Within rev-vdW-DF2//r2SCAN+rVV10, the reaction Hf(tfac)3* + F* → Hf vacancy + HfF(tfac)3(g) (tfac = trifluoroacetylacetonate) at a top Hf atom (originally bonded to 6 F) on (100) HfF4 (1.52 nm² cell) (remark: not checked against measurements; a state may be metastable; crowded by its periodic images) is found to have an energy change on desorption of the etch product of 2.82 eV.
Within HSE06-D3(BJ)//r2SCAN+rVV10, the reaction Zr(N2H4)* + 4 F* → ZrF4(N2H4)(g) at the added Zr atom (originally bonded to 6 F) on β-ZrF4(100) carrying one extra ZrF4 formula unit (1.54 nm² cell) (remark: not checked against measurements) is found to have an energy change on desorption of the etch product of 2.75 eV.
The reaction Zr(SCH3)4* + 4 H* (on O) → Zr vacancy holding 4 H + Zr(SCH3)4(g) at a top Zr atom (originally bonded to 6 O) on clean (-111)-oriented slab of monoclinic ZrO2 (1.33 nm² cell) was studied in RPBE//r2SCAN+rVV10 (remark: not checked against measurements; a state may be metastable), where its energy change on desorption of the etch product equals 1.69 eV.
Within r2SCAN+rVV10, the reaction Co(N2H4)* + 2 Cl* → Co vacancy + CoCl2(N2H4)(g) at a top Co atom (originally bonded to 5 Cl) on (10-14) CoCl2 (1.49 nm² cell) (remark: not checked against measurements) is found to have an energy change on desorption of the etch product of 2.78 eV.
Within rev-vdW-DF2//r2SCAN+rVV10, the reaction NiCl2(CO)* → NiCl2(CO)(g) at the added Ni atom (originally bonded to 3 Ni) on Ni(111) with an adatom (1.30 nm² cell) (remark: not checked against measurements; a state may be metastable; another spin state is close in energy) is found to have an energy change on desorption of the etch product of 3.92 eV.
Within r2SCAN+rVV10, the reaction Cu(PMe3)2* + Br* → Cu vacancy + CuBr(PMe3)2(g) at a top Cu atom (originally bonded to 3 Br) on (110) CuBr (1.78 nm² cell) (remark: not checked against measurements; a state may be metastable; the whole slab distorted, so it may not be the real surface) is found to have an energy change on desorption of the etch product of 2.03 eV.
The reaction Zn* + 2 F* → Zn vacancy + ZnF2(g) at a top Zn atom (originally bonded to 5 F) on (101) ZnF2 (1.32 nm² cell) was studied in rev-vdW-DF2//r2SCAN+rVV10 (remark: not checked against measurements), where its energy change on desorption of the etch product equals 2.99 eV.
The reaction AgI* → Ag vacancy + AgI(g) at a top Ag atom (originally bonded to 4 Cl) on AgCl(100) (1.81 nm² cell) was studied in ωB97M-V//r2SCAN+rVV10 (remark: not checked against measurements; the whole slab distorted, so it may not be the real surface), where its energy change on desorption of the etch product equals 3.19 eV.
The reaction Sc(acnac)* + 2 F* → Sc vacancy + ScF2(acnac)(g) (acnac = 4-iminopent-2-en-2-olate) at a top Sc atom (originally bonded to 5 F) on fivefold-coordinated site on ScF3(100) (1.62 nm² cell) was studied in HSE06-D3(BJ)//r2SCAN+rVV10 (remark: not checked against measurements; includes a rearrangement of the surface; the vacancy's form may be peculiar to r2SCAN+rVV10), where its energy change on desorption of the etch product equals 5.62 eV.
Within ωB97M-V//r2SCAN+rVV10, the reaction La(Me2amd)* + 2 Cl* → La vacancy + LaCl2(Me2amd)(g) (Me2amd = N,N'-dimethylacetamidinate) at a top La atom (originally bonded to 8 Cl) on LaCl3(10-10) (1.96 nm² cell) (remark: not checked against measurements) is found to have an energy change on desorption of the etch product of 5.08 eV.